Computed values

## HfO4Zr (Pc), Ti–Al complex (Ti_Hf–Al_Hf), polar orthorhombic phase, Hf and Zr in alternate (001) planes, charge 0, spin 1/2, about C1 symmetry, nucleus: Zr with 7 O at 2.01 to 2.28 Å, 2.25 Å from the atom with the most spin
HSE results
remark: a lower, rearranged state exists
quadrupole coupling eQVzz/h of ⁹¹Zr: -36.5 MHz
field-gradient asymmetry η: 0.83
net spin on the atom (in its Voronoi cell): -0.008 electrons
net s spin on the atom (in its PAW sphere): -0.001 electrons
net d spin on the atom (in its PAW sphere): -0.006 electrons

## baddeleyite (O2Zr), Ga–Cl complex (Ga_Zr–Cl_O), charge -1, spin 1/2, on the O site with 3 Zr at a mean 2.09 Å, about C1 symmetry, nucleus: Zr with 7 O at 2.07 to 2.27 Å, 3.18 Å from the atom with the most spin
PBEsol on HSE06 geometries results
remark: not checked against measurements; this charge is never the stable one
quadrupole coupling eQVzz/h of ⁹¹Zr: -11.7 MHz